Computed values

- Ce1 Li1 N1 Se1 (P4/nmm, #129): the Bethe-Salpeter equation (on r2SCAN's bands) BSE binding energy of the lowest singlet exciton 0.156 eV, E(first bright exciton) − E(S_1) 0.000 meV, total oscillator strength density of the lowest-lying bright exciton 0.61 per nm³, polarization-maximized oscillator strength of the lowest bright excitonic transition 0.9 per nm³
- antifluorite K2O (Fm-3m): the Bethe-Salpeter equation (on r2SCAN's bands) BSE binding energy of the lowest singlet exciton 0.774 eV, E(first bright exciton) − E(S_1) 0.000 meV, energy difference ΔE between the first non-dark singlet state and the lowest singlet state 0.000 meV, total oscillator strength density of the lowest-lying bright exciton 3.17 per nm³, polarization-maximized oscillator strength of the lowest bright excitonic transition 3.2 per nm³
- vacancy-ordered double perovskite cesium zirconium chloride: the Bethe-Salpeter equation (on r2SCAN's bands) BSE binding energy of the lowest singlet exciton 1.914 eV, E(first bright exciton) − E(S_1) 356 meV, total oscillator strength density of the lowest-lying bright exciton 1.18 per nm³, exciton singlet–triplet splitting 216.1 meV
- Cs2NaCoCl6 (Fm-3m): the Bethe-Salpeter equation (on r2SCAN's bands) BSE binding energy of the lowest singlet exciton 2.395 eV, E(first bright exciton) − E(S_1) 1730 meV, total oscillator strength density of the lowest-lying bright exciton 0.18 per nm³, exciton singlet–triplet splitting 617.8 meV
- Tl2PtCl6 (Fm-3m): the Bethe-Salpeter equation (on r2SCAN's bands) BSE binding energy of the lowest singlet exciton 0.996 eV, exciton singlet–triplet splitting 308.2 meV
- sodium hydrosulfide (R3m, #160): the Bethe-Salpeter equation (on r2SCAN's bands) BSE binding energy of the lowest singlet exciton 0.591 eV, E(first bright exciton) − E(S_1) 0.000 meV, energy difference ΔE between the first non-dark singlet state and the lowest singlet state 0.000 meV
- scheelite-type cerium(IV) germanate: the Bethe-Salpeter equation (on r2SCAN's bands) BSE binding energy of the lowest singlet exciton 0.684 eV, E(first bright exciton) − E(S_1) 2 meV, total oscillator strength density of the lowest-lying bright exciton 0.09 per nm³, polarization-maximized oscillator strength of the lowest bright excitonic transition 0.3 per nm³, exciton singlet–triplet splitting 38.8 meV
- Br2 Ge1 H3 N1 (Cm, #8): the Bethe-Salpeter equation (on r2SCAN's bands) BSE binding energy of the lowest singlet exciton 0.713 eV, E(first bright exciton) − E(S_1) 0.000 meV, total oscillator strength density of the lowest-lying bright exciton 2.61 per nm³, exciton singlet–triplet splitting 620.2 meV
- O13 P3 Sn4 Y1 (P63, #173), gap: G0W0: the Bethe-Salpeter equation (on r2SCAN's bands) BSE binding energy of the lowest singlet exciton 0.602 eV, E(first bright exciton) − E(S_1) 0.000 meV, energy difference ΔE between the first non-dark singlet state and the lowest singlet state 0.000 meV, total oscillator strength density of the lowest-lying bright exciton 0.84 per nm³, polarization-maximized oscillator strength of the lowest bright excitonic transition 1.3 per nm³, exciton singlet–triplet splitting 533.5 meV
- lithium zinc germanate (Pc, #7): the Bethe-Salpeter equation (on r2SCAN's bands) BSE binding energy of the lowest singlet exciton 0.544 eV, E(first bright exciton) − E(S_1) 0.000 meV, total oscillator strength density of the lowest-lying bright exciton 0.88 per nm³, polarization-maximized oscillator strength of the lowest bright excitonic transition 2.6 per nm³, exciton singlet–triplet splitting 141.8 meV
- Cd1 O6 Sb2 (P-31m, #162): the Bethe-Salpeter equation (on r2SCAN's bands) BSE binding energy of the lowest singlet exciton 0.273 eV, E(first bright exciton) − E(S_1) 0.000 meV
- lithium imide (P21/m, #11): the Bethe-Salpeter equation (on r2SCAN's bands) BSE binding energy of the lowest singlet exciton 0.543 eV, E(first bright exciton) − E(S_1) 0.000 meV, total oscillator strength density of the lowest-lying bright exciton 1.52 per nm³, polarization-maximized oscillator strength of the lowest bright excitonic transition 4.6 per nm³, exciton singlet–triplet splitting 133.8 meV